r²SCAN+rVV10 run on Rb2HgPuCl6 [P-1] finished: effective mass of electrons at an angle of 13° to [1−11] = 8.9 m₀, effective mass of electrons at an angle of 17° to [11−1] = 25 m₀, effective mass of electrons at an angle of 17° to [011] = 27 m₀
DFT (r2SCAN) run on Y3Ga4Si2 [C2/m] finished: cell volume per atom = 20.0 Å³/atom
r²SCAN+rVV10 run on orthorhombic Sr3Pd4Bi4 [Immm, No. 71] finished: R(450 nm) = 35 %, R(550 nm) = 42 %, R(633 nm) = 49 %, R(650 nm) = 50 %
r²SCAN+rVV10 run on orthorhombic NpHfSe4 [Imma, No. 74] finished: average QTAIM charge of Np = 1.90 e, average QTAIM charge of Hf = 2.08 e, average QTAIM charge of Se = -1.00 e
DFT (r2SCAN) run on trigonal HfTi3Bi2As2 [P3m1, No. 156] finished: average QTAIM charge of Hf = 1.56 e, average QTAIM charge of Ti = 1.35 e, average QTAIM charge of Bi = -1.07 e, average QTAIM charge of As = -1.73 e
hybrid DFT (HSE06) run on monoclinic (NH3)2·H2O [P21/c, No. 14] finished: calculated VBM–CBM gap = 6.29 eV
DFT (r2SCAN) run on hexagonal Ti4AlC2S [P-6m2, No. 187] finished: compression modulus = 162 GPa
r²SCAN+rVV10 run on KNaHgTe2 [I-4m2] finished: shortest Hg–Te bond length = 2.96 Å, shortest Na–Te bond length = 2.96 Å, shortest K–Te bond length = 3.82 Å
DFT (r2SCAN) run on hexagonal V3SiS6 [P63/mcm, No. 193] finished: spacing between the uppermost valence band and the next one of like spin = 0.00 eV
r²SCAN+rVV10 run on tetradymite (Bi14Te13S8) [R-3, No. 148] finished: in-plane electron effective mass m*_ab = 0.12 m₀, electron effective mass m_e* along the c direction = 0.36 m₀
r²SCAN+rVV10 run on monoclinic C8H2Cl5N [P21/m, No. 11] finished: mean atoms-in-molecules (AIM) basin volume for C = 8.9 Å3, mean atoms-in-molecules (AIM) basin volume for H = 6.4 Å3, mean atoms-in-molecules (AIM) basin volume for N = 15.6 Å3, mean atoms-in-molecules (AIM) basin volume for Cl = 29.5 Å3
DFT (r2SCAN) run on trigonal VMo3Ga2C2 [P3m1, No. 156] finished: interband ε_2 averaged over 800–2500 nm = 33
r²SCAN+U run on Sr2ZnFeO6 [Fm-3m] finished: σ_abs/V for a small spherical nanoparticle in water at λ = 400–700 nm = 24 μm²/μm³, σ_abs/V for a small spherical nanoparticle in water at λ = 700–1350 nm = 3.8 μm²/μm³
DFT (r2SCAN) run on rhombohedral Ca3Ni8Sn [R3m, No. 160] finished: J_s = 0.080 T, spin polarization of the density of states at the Fermi level = -17 %
DFT (r2SCAN) run on Ba2Pd6Bi [C2/m] finished: electron occupation of the 6p subshell per bismuth atom = 3.5, occupied Bi 6p band centre relative to E_F = -3.36 eV
DFT (r2SCAN) run on cubic Zr4As3 [I-43d, No. 220] (remark: metallic, and in good metals electrons carry most of the heat) finished: bulk-to-shear modulus ratio = 2.08, longitudinal sound velocity = 5.55 km s⁻¹, shear wave velocity = 3.00 km s⁻¹, mean sound speed = 3.35 km s⁻¹, Debye characteristic temperature = 371 K, amorphous limit of the lattice thermal conductivity = 0.89 W m-1 K-1
DFT (r2SCAN) run on rhombohedral HfNbCN [R3m, No. 160] finished: electron occupation of the 5d subshell per hafnium atom = 2.5, occupied Hf 5d band centre relative to E_F = -4.60 eV, electron occupation of the 4d subshell per niobium atom = 3.6, occupied Nb 4d band centre relative to E_F = -4.10 eV, electron occupation of the 2p subshell per carbon atom = 3.3, occupied C 2p band centre relative to E_F = -4.33 eV
r²SCAN+rVV10 run on LaYSb [I4/mmm] finished: interband ε_2 averaged over 800–2500 nm = 19
r²SCAN+rVV10 run on Rb3MgHg2Cl9 [P-3m1] finished: electron occupation of the 4p subshell per rubidium atom = 6.0, band center ε_4p − E_VBM of occupied Rb states = -9.12 eV, electron occupation of the 5d subshell per mercury atom = 10, band center ε_5d − E_VBM of occupied Hg states = -5.49 eV, electron occupation of the 3p subshell per chlorine atom = 5.7, band center ε_3p − E_VBM of occupied Cl states = -1.66 eV
r²SCAN+rVV10 run on orthorhombic CsCuZnSe2 [Cmme, No. 67] finished: average QTAIM charge of Cs = 0.80 e, average QTAIM charge of Cu = 0.28 e, average QTAIM charge of Zn = 0.79 e, average QTAIM charge of Se = -0.93 e
DFT (r2SCAN) run on MgFeP [Pnma] finished: maximum sphere-projected spin moment = 2.58 μ_B, mean spin-splitting energy over the uppermost 1 eV of the occupied bands = 0.086 eV, average spin splitting in the lowest 1 eV of unoccupied states = 0.069 eV, maximum current spin polarization = 56 %, E(best non-AM order) − E(best AM order) = 42 meV per magnetic atom
r²SCAN+rVV10 run on RbCd4As3 [R-3m] finished: C11 = 84.4 GPa, C12 = 35.7 GPa, C13 = 21.7 GPa, C33 = 57.9 GPa, C44 = 19.3 GPa, C14 = 4.6 GPa
DFT (r2SCAN) run on tetragonal Sc5Pd2Bi [I4/mcm, No. 140] finished: width of the hyperbolic region = 0.00 eV, interband ε_2 averaged over 800–2500 nm = 39
DFT (r2SCAN) run on monoclinic CrV2Te4 [C2/m, No. 12] finished: plasma frequency ω_p = 1.61 eV, square root of the mean-square Fermi velocity = 2.58 ×10⁵ m/s, ρ·λ = 52.1 ×10⁻¹⁶ Ω m², ħω_p,min = 1.33 eV, ω_p,max = 1.84 eV, best-axis ρλ = 43.9 ×10⁻¹⁶ Ω m²
DFT (r2SCAN) run on monoclinic Ru2Rh5Pt5 [C2/m, No. 12] finished: DOS(E_F) = 1.19 per eV per atom
DFT (r2SCAN) run on triclinic AuIn3O6 [P-1, No. 2] finished: C44 = 56.3 GPa, C55 = 85.4 GPa, C66 = 38.9 GPa, C14 = 9.3 GPa, C15 = 6.4 GPa, C16 = -4.6 GPa
hybrid DFT (HSE06) run on triclinic Ca2FeWO6 [P1, No. 1] finished: largest magnitude of the magnetisation integrated over one Fe-centred atomic sphere = 3.43 μ_B
DFT (r2SCAN) run on orthorhombic ScMgRh [Pnma, No. 62] finished: electric field gradient V_zz at Sc = 1.58 ×10²¹ V/m², EFG asymmetry parameter η at the Sc site = 0.09, abs(C_Q) for Sc = 8.39 MHz, highest Sc NQR frequency = 1.80 MHz, electric field gradient V_zz at Mg = -0.94 ×10²¹ V/m², EFG asymmetry parameter η at the Mg site = 0.15
r²SCAN+U run on cubic Rb2CdNiF6 [Fm-3m, No. 225] finished: cell volume per atom = 15.2 Å³/atom
DFT (r2SCAN) run on tetragonal La2Cu2O2SeS [P4mm, No. 99] finished: average QTAIM charge of La = 2.04 e, average QTAIM charge of Cu = 0.39 e, average QTAIM charge of O = -1.34 e, average QTAIM charge of Se = -1.06 e, average QTAIM charge of S = -1.12 e
DFT (r2SCAN) run on La6Al2N [Fm-3m] finished: electron occupation of the 5d subshell per lanthanum atom = 2.1, occupied La 5d band centre relative to E_F = -1.55 eV, electron occupation of the 4f subshell per lanthanum atom = 0.1, occupied La 4f band centre relative to E_F = -1.56 eV, electron occupation of the 3p subshell per aluminum atom = 2.1, occupied Al 3p band centre relative to E_F = -1.27 eV
r²SCAN + spin-orbit coupling run on monoclinic K3Li2IO6 [C2/m, No. 12] finished: valence-band spin splitting = 0.00 meV, α (VB spin splitting) = 0.00 eV Å, conduction-band spin splitting Δ_c = 0.00 meV, SOC-induced spin-splitting parameter α (conduction band) = 0.00 eV Å